{"compound": "the reaction Ti(N(CH3)2)4* → Ti(N(CH3)2)3* + N(CH3)2* on Si-terminated TiSi(210) (axes b < c < a)", "method": "r2SCAN+rVV10//rev-vdW-DF2", "remark": "the same calculation in rev-vdW-DF2 missed its lab check; the barrier may be too low, as DFT didn't follow the whole path", "activation barrier from the adsorbed reactant [eV]": 0.00, "energy of the transition state relative to the gas-phase reactant [eV]": -2.05}
{"compound": "alpha-Al2O3", "space_group": "R-3c", "system": "P on Al's site, in its lowest form at each charge", "method": "HSE06", "remark": "the supercell may bias an open shell's anisotropy; it may have changed its form; not checked against measurements", "change in formation energy at -1% strain under uniaxial stress along [100] (charge -1, Fermi level at the valence band top) [meV]": 50, "change in formation energy at +1% strain under uniaxial stress along [100] (charge -1, Fermi level at the valence band top) [meV]": -215}